Computed values

| Compound | Case | Functional | Remark | ¹¹¹Cd isotropic hyperfine coupling constant [MHz] | Axial hyperfine parameter b of ¹¹¹Cd (defined by A∥ = a + 2b) [MHz] |
|---|---|---|---|---|---|
| tetragonal STO | Cd at the Ti position, charge -1, spin 1/2, about C1 symmetry, nucleus: Cd with 6 O at 2.14 to 2.22 Å, part of the defect, 4.38 Å from the atom with the most spin | PBEsol on HSE06 geometries | this charge is never the stable one; some of the distortion may be the host's own; the isotropic part lacks core polarization | 45.4 | -23.4 |